Calculated properties

1. amorphous indium gallium zinc oxide with an atomic ratio of In:Ga:Zn = 1:4:1, O atom (bonded to 2 Ga and 1 Zn at 1.83 to 1.99 Å), quenched, defect-free, sample ID 3: r²SCAN with semicore states (remark: such values missed their lab check; a learned potential made the glass) ¹⁷O quadrupolar coupling constant C_Q 5.83 MHz
2. amorphous In-Ga oxide (In:Ga = 1:2), O atom (bonded to 2 In and 1 Ga at 1.84 to 2.13 Å) (the lower in coupling of 2 such), defect-free, quenched sample 8: r²SCAN with semicore states (remark: such values missed their lab check; a learned potential made the glass) ¹⁷O quadrupolar coupling constant C_Q 5.51 MHz
3. amorphous gallium-zinc oxide (5:1 Ga:Zn), O atom (of a hydroxyl; neighbours Ga at 1.86 Å (which has 4 O), Ga at 1.89 Å (4 O); H at 1.001 Å; 1.0 Å from the defect) at an O vacancy holding two H (charge +2; as one H on metal and a hydroxyl; the missing O was bonded to 3 Ga; nearest metals Ga at 1.6 Å, Ga at 2.6 Å, Ga at 3.0 Å, Ga at 3.3 Å and Ga at 3.3 Å): HSE06 on r²SCAN geometries (remark: such values missed their lab check; a learned potential made the glass) ¹⁷O quadrupolar coupling constant C_Q 5.42 MHz, η (EFG) 0.52
4. amorphous indium-zinc oxide (1:5 In:Zn), O atom (bonded to 4 Zn; 2.70 Å from the defect) at an O vacancy holding one H (charge -1; as H on metal; the missing O was bonded to 1 In and 3 Zn; nearest metals Zn at 1.8 Å, Zn at 2.0 Å, Zn at 2.2 Å, In at 2.7 Å and Zn at 3.0 Å): r2SCAN meta-GGA (remark: such values missed their lab check; a learned potential made the glass; it may ionize in a larger cell; metals trap two of the electrons, and in HSE06 such forms are almost never as stable as charge +1; includes a lasting rearrangement of the glass) ¹⁷O quadrupolar coupling constant C_Q 3.88 MHz, η (EFG) 0.20